Computed values

An O atom (bonded to 4 In; to 3 In without the defect; 3.18 Å from the defect) at an O vacancy (charge 0; the missing O was bonded to 1 In, 1 Ga and 1 Zn; nearest metals Zn at 1.6 Å, Ga at 1.8 Å, In at 2.5 Å, Zn at 2.6 Å and In at 3.1 Å) in low-density non-crystalline InGaZnO4 (mass density 5.24 g/cm³) was studied in r2SCAN (remark: such values missed their lab check; a learned potential made the glass), where its ¹⁷O C_Q equals -3.84 MHz and its asymmetry parameter of the nuclear quadrupole interaction equals 0.42.
An O atom (bonded to 2 Ga and 1 Zn; 3.35 Å from the defect) at an O vacancy (charge 0; the missing O was bonded to 1 Ga and 2 Zn; nearest metals Ga at 1.5 Å, Zn at 1.6 Å, Zn at 2.0 Å, Ga at 3.1 Å and Zn at 3.6 Å) in amorphous Ga-Zn oxide (Ga:Zn = 1:2) was studied in HSE06 on r²SCAN geometries (remark: such values missed their lab check; a learned potential made the glass), where its ¹⁷O C_Q equals 5.87 MHz.